1. Ba$_2$Pd$_2$SeS$_3$ (C2): r²SCAN configurational energy (Pm ordering taken as zero) -1.755 meV per atom
2. SiSeO (P3$_1$): GGA-PBEsol θ$_D$ from the mean sound velocity 334.9 K
3. CuFe$_2$CoNi (P4mm): HSE calculated band gap E$_g$ 0.00 eV
4. Rh$_4$Ni$_2$Pd$_3$ (Immm): MACE-MPA-0 (machine-learned potential) formation energy per atom 0.08 eV atom⁻¹